Formula, Space group, Theory, E_f [eV atom⁻¹]
tetragonal AgAl3Y, "I4mm, no. 107", r2SCAN, -0.40